Simulation summary

Task: estimate the AM05 result for NbAuGa [P63/mmc].
Answer: density of states within about 0.2 eV of the Fermi energy 0.623 states/eV per atom

Task: estimate the LAK result for YSc2Pd3 [P4/mmm] (+1.6% biaxial strain in the (001) plane).
Answer: density of states within about 0.2 eV of the Fermi energy 0.584 states/eV per atom